Mg2V3O8 in C2/m, (1 0 0) surface, film 9.8 angstroms in thickness / DFT-r2SCAN / E_vac − E_VBM 3.35 eV